Computed values

an O vacancy near the interface of SiO2 on Si0.75Ge0.25(001) strained to Si, 5.7 Å into the amorphous SiO2 from interface 1, total charge 0, reaction: Si-Si + HCl → Si-Cl + H-Si
functional: HISS
remark: one path at one site in one model; an end point may not be fully relaxed; may include a change elsewhere in the stack; more than one step, with one saddle converged; the reactants have a lower arrangement; not checked against measurements
activation energy of the forward reaction: 1.43 eV

SiO2/Si0.5Ge0.5(001) strained to Si, Si dangling bond (backed by two Si and one Ge, a centre of the Pb family) near the interface, 0.9 Å into the Si0.5Ge0.5 from interface 1, total charge 0, reaction: Si-H → bare Si + H on a nearby anion
functional: RPBE
remark: one path at one site in one model; the same calculation in HSE06 missed its lab check
activation energy of the forward reaction: 1.80 eV
reverse barrier: 0.03 eV
reaction energy (negative = exothermic): 1.77 eV

Si dangling bond back-bonded to three O atoms near the Si(001)/SiO2 interface, model 3, 3.6 Å into the amorphous SiO2 from interface 2, total charge 0, reaction: Si-H + NH3 → Si-NH2 + H2
functional: r²SCAN
remark: one path at one site in one model; the reactants have a lower arrangement; not checked against measurements
activation energy of the forward reaction: 1.39 eV

Si dangling bond with mixed back-bonding (two C, one N) near nitrided-SiO2-covered 4H-SiC(11-20), 0.6 Å into the 4H-SiC from interface 1, total charge 0, reaction: Si• + H2O → Si-OH + H
functional: LC-ωPBE
remark: one path at one site in one model; the bonds that change differ from those named; the reactants have a lower arrangement; not checked against measurements
activation energy of the forward reaction: 1.04 eV
reaction energy (negative = exothermic): -0.28 eV

Ga DB backed by three N atoms near the interface of SiO2 with the polar faces of Al0.25Ga0.75N, 0.6 Å into the Al0.25Ga0.75N from interface 1, the metal face, (0001), of Al0.25Ga0.75N against SiO2, total charge 0, reaction: among the atoms of Ga-H + HCl, a step that breaks Ga-O, Ga-H and Cl-H and forms Al-Cl and H-H
functional: r2SCAN+rVV10
remark: one path at one site in one model; a more direct path may be much lower; an end point may not be fully relaxed; may include a change elsewhere in the stack; the climb out of an intermediate well exceeds this barrier; more than one step, with one saddle converged; not checked against measurements
activation energy of the forward reaction: 0.14 eV

Ga DB backed by three N atoms near the interface of SiO2 with the polar faces of GaN, 0.7 Å into the GaN from interface 1, the Ga face, (0001), of GaN against SiO2, total charge 0, reaction: among the atoms of Ga-Cl + H2O, a step that breaks Ga-O, Ga-O and Ga-Cl and forms Ga-Cl, Ga-O and Ga-O
functional: r²SCAN
remark: one path at one site in one model; a more direct path may be much lower; not checked against measurements
activation energy of the forward reaction: 1.33 eV
reverse barrier: 1.70 eV

near-interface N dangling bond back-bonded to three Al atoms in Al2O3/Al0.25Ga0.75N(0001), 1.1 Å into the Al0.25Ga0.75N from interface 2, the N face, (000-1), of Al0.25Ga0.75N against Al2O3, total charge 0, reaction: N-H + H′2 → N-H′ + HH′
functional: r²SCAN
remark: one path at one site in one model; not checked against measurements
activation energy of the forward reaction: 1.98 eV
reverse barrier: 1.98 eV
reaction energy (negative = exothermic): 0.00 eV

As• site back-bonded to two Ga and one As, near the interface of Al2O3 grown on As-terminated GaAs(001), 1.6 Å into the GaAs from interface 2, the lower As-terminated (001) face of GaAs against Al2O3, total charge +1, reaction: As-H + H in a bond of the channel → bare As + H2
functional: HSE06
remark: one path at one site in one model; a route with other bond changes is lower; the bonds that change differ from those named; an end point may not be fully relaxed; not checked against measurements
activation energy of the forward reaction: 2.13 eV
reverse barrier: 0.82 eV